Simulation summary

CHCHC* → CCHC* + H* on Rh(111) precovered with 4.0 N/nm², 1.01 nm² surface supercell by rev-vdW-DF2 (remark: this method missed its lab check on clean surfaces' barriers; the layer rearranges into a higher form than its reference, and a lower one may exist) => intrinsic activation energy of the surface step, from the adsorbed reactant 0.90 eV, reverse activation barrier from the separately adsorbed products 0.37 eV, TS energy shift, covered minus clean surface, gas-referenced 0.54 eV
Al(CH3)2Cl(a) → Al(CH3)2(a) + Cl(a) on IrAl(110)-Al/Ir by optB88-vdW//rev-vdW-DF2 (remark: the same calculation in rev-vdW-DF2 missed its lab check) => intrinsic activation energy of the surface step, from the adsorbed reactant 0.56 eV, ETS − E(gas-phase reactant) -1.31 eV